Calculated properties

ωB97M-V//r2SCAN+rVV10 predicts that the etch reaction SrF2(s) + 2 Hacnac(g) → Sr(acnac)2(g) + 2 HF(g) (acnac = 4-iminopent-2-en-2-olate) of bulk SrF2 (Fm-3m) (remark: only r2SCAN+rVV10 has a lab check's verdict) has an overall reaction energy per atom removed of 4.45 eV.
LAK on r2SCAN geometries gives an O atom (bonded to 1 Ga and 2 Zn at 1.79 to 1.91 Å) in amorphous Ga-Zn mixed oxide with a molar Ga-to-Zn ratio of 5:1 (quenched structure 7, no defects) (remark: such values missed their lab check; a learned potential made the glass) a quadrupole coupling C_Q of ¹⁷O of 5.67 MHz.